Calculated properties

Ni2CoN in Cmmm, no. 65 | r²SCAN | net magnetic moment μ: 0.00 μB/atom
GdMg7Hg24PTe31 in R3m | r2SCAN+rVV10 | G: 12 GPa | Young's modulus: 33 GPa